Calculated properties

HSE06+D3 gives Ga6TeSe2S3 (space group P3m1) a lattice constant a of 3.727 Å, a lattice constant c of 24.39 Å, a density of 4.528 g/cm³ and a mean distance to the nearest neighbour of 2.418 Å.
r²SCAN gives MoNi7 (space group Fm-3m) a net magnetic moment of 0.26 μB per atom.
PET-OMAD-S (machine-learned potential) predicts that Na6AsPS8 (space group Pm) (-2% uniaxial strain along [001]) has a volume of 26.2 Å³ per atom.
r²SCAN gives TaFeGa5 intermetallic (space group P4/mmm) (-2.25% biaxial strain in the (001) plane, other dimensions held) an energy relative to the unstrained cell of 15.47 meV/atom and a mean in-plane stress, positive in tension of -7.583 GPa.